According to PET-OMat-S (machine-learned potential), ScTaMoIr [F-43m, No. 216] (fixed TiTaMoIr cell) has a bulk elastic modulus of 240 GPa.